Calculated properties

decomposition of adsorbed Rh(CH2CHCH2)3 to adsorbed Rh(CH2CHCH2)2 and adsorbed CH2CHCH2 on the Rh(100) surface
functional: harmonic transition-state theory on optB88-vdW//rev-vdW-DF2
remark: the same calculation in rev-vdW-DF2 missed its lab check on barriers; a bond is so stretched that an adsorbate may be little more than its pieces; the path may not begin at the reactant's pose; it probably has a faster way to split; the saddle is mainly another motion than the bond's breaking
log10 of the forward rate constant in s⁻¹ (200 °C): 12.6
log10 of the forward rate constant in s⁻¹ (300 °C): 12.6
log10 of the forward rate constant in s⁻¹ (400 °C): 12.6

the reaction Mo((CH3)3CN)2(N(CH3)2)2* → Mo(CH3C(CH2)(CH3)N)((CH3)3CN)(N(CH3)2)2* + H* on Mo(321) precovered with 5.4 Si per nm², 1.67 nm² cell
functional: harmonic transition-state theory on RPBE//rev-vdW-DF2
remark: may be too fast, as any rise to the separated fragments isn't counted; the reactant is unbound in this method, so this means little
log10 of the forward rate constant in s⁻¹ (200 °C): 13.0
log10 of the forward rate constant in s⁻¹ (300 °C): 13.1
log10 of the forward rate constant in s⁻¹ (400 °C): 13.1

the reaction HCOOH* + F* → HCOO* + HF* on Ru(0001) precovered with 11.8 F per nm², 1.02 nm² cell
functional: harmonic transition-state theory on r2SCAN+rVV10//rev-vdW-DF2
remark: the same calculation in rev-vdW-DF2 missed its lab check on clean surfaces' barriers; only an estimate, as no saddle converged
log10 of the forward rate constant in s⁻¹ (200 °C, per site at unit coverages): 4.9
log10 of the forward rate constant in s⁻¹ (300 °C, per site at unit coverages): 6.2
log10 of the forward rate constant in s⁻¹ (400 °C, per site at unit coverages): 7.2

reaction Ir(CH2CHCHCH2)(Cp)* → Ir(Cp)* + CH2CHCHCH2* on Ir(211) precovered with 5.5 H per nm², surface cell area 1.82 nm²
functional: harmonic transition-state theory on RPBE//rev-vdW-DF2
remark: may be too fast, as any rise to the separated fragments isn't counted
log10 of the forward rate constant in s⁻¹ (200 °C): 11.4
log10 of the forward rate constant in s⁻¹ (300 °C): 11.7
log10 of the forward rate constant in s⁻¹ (400 °C): 12.0
log10 of the reaction probability per collision from the gas (300 °C, if the layer doesn't block it): 0.0